When the aqueous cleavage of the Si-N bond of Si(NH2)2F-NHSiH3 (a cluster model of silicon nitride) by water (helped by ethylenediamine) (3 further explicit waters, etchant at 1 mol/L, associative path) is calculated with r2SCAN-D4/SMD//B3LYP-D4 (remark: this method missed its lab check; the change with temperature is unreliable; probably overstates the barrier, as another protonated group would leave first; ωB97M-V's Si-N barriers are far below those from measured etch rates), the log10 of the per-bond transition state theory rate in s⁻¹ at 80 °C in 1 M etchant is 4.8.